Compound & System & Theory & Remark & ²⁹Si a$_{iso}$ [MHz] & Axial component b of the ²⁹Si hyperfine tensor (A∥ = a + 2b) [MHz] \\
\hline
4H-SiC & arsenic substituting for silicon complexed with vanadium substituting for silicon, 4H polytype, charge 0, spin 1, on the hexagonal site of Si and the quasi-cubic site of Si, about Cs symmetry, nucleus: Si with 4 C at 1.84 to 1.90 Å, 3.09 Å from the atom with the most spin, mean of 2 alike & PBEsol on HSE06 geometries & the isotropic part lacks core polarization & -19.6 & -0.84 \\